With r²SCAN+rVV10, we obtain for the barium platinum nitride Ba8PtN2 (C2/m) a ΔE_f of -0.48 eV per atom.
With r²SCAN+rVV10, we obtain for Th4Os2Br3 (P-3m1) a ΔE_f of -1.10 eV per atom.
Calculations on CeAg2Si2 (I4/mmm) with r²SCAN yield a ΔE_f of -0.45 eV per atom.
Calculations on MnPt7 intermetallic (Fm-3m) with r²SCAN yield a ΔE_f of -0.27 eV per atom.
Calculations on FrHPO3F (P-1) with r²SCAN yield a ΔE_f of -2.27 eV per atom.
With r²SCAN, we obtain for YBiCu2O2Se2 (P4mm) a ΔE_f of -1.45 eV per atom.
With r²SCAN+rVV10, we obtain for Cs2K5O2Cl3 (I4/mmm) a ΔE_f of -1.75 eV per atom.
With r²SCAN, we obtain for the barium bismuth rhodium oxide Ba2BiRhO6 (Fm-3m) a ΔE_f of -1.86 eV per atom.